Q: What does PBEsol give for Y3InAl4O12 (R3)?
A: The mixing energy relative to InAlO₃ and YAlO₃ in the R32 structure is -3.389 meV per atom.